revTPSS predicts that a sheet of Pd2Se3 (Cmcm) (3 layers) has a calculated band gap of 0.28 eV. PBEsol gives a (001)-oriented slab of Mg$_{5}$TiIr$_{6}$ (~13 Å thick ({110} of the parent cubic lattice)) a calculated band gap of 0.00 eV.